First-principles data

Q: What does LDA give for YSO [P1] (Cm order with 64% unlike pairs) (remark: doubtful: it includes the strain energy of another functional's geometry)?
A: The energy relative to the Cm order with 82% unlike pairs is 30.42 meV/atom.

Task: estimate the WC result for intermetallic NiAg₂Cu₂Ir₂ [P1] (Cm order with 46% unlike pairs) (remark: doubtful: it includes the strain energy of another functional's geometry).
Answer: energy relative to the Cm order with 82% unlike pairs -97.97 meV/atom